Calculated properties

With rev-vdW-DF2, we obtain for atomic H adsorbed on Ru(0001) precovered with 1.9 dmbd per nm² (1.59 nm² cell, dmbd: 2,3-dimethylbutadiene) a shortest H–Ru bond length between adsorbate and surface of 1.90 angstrom.